First-principles data

Crystal  Symmetry  System  Theory  Remark  Surface energy [J m-2]
V5Pd7  C2/m  (100) surface plane, 8.1 Å slab  DFT-LDA  doubtful: it includes the strain energy of another functional's geometry  2.73
rubidium calcium chloride  P4/mbm  (101) surface plane, 8.7 Å slab  hybrid DFT (HSE06)  -  0.29